Calculated properties

According to r²SCAN, LaY4Ta2O12 [Cm] has a highest zone-center phonon frequency of the computed cell of 761.7 1/cm and an E_mix (ref. La₅Ta₂O₁₂ and Y₅Ta₂O₁₂, both C2/m) of 16.37 meV/atom.